According to RPBE ΔSCF on r2SCAN+rVV10 geometries, a surface Rh atom (bonded to H and 9 Rh; level with the adsorbate-free surface's top heavy atom; one of 2 alike) beside reacted HCOOH (split into CHO2 (on Rh) and H (on Rh)) on Rh(111) (clean surface) (coverage 1.01 per nm²) (remark: other products may be lower) has a binding energy of the Rh 3d5/2 photoemission line (zero at the Fermi level, calibrated using one measured line) of 306.73 eV and a binding energy offset of the rhodium 3d5/2 photoemission peak from the substrate's own peak of -0.49 eV.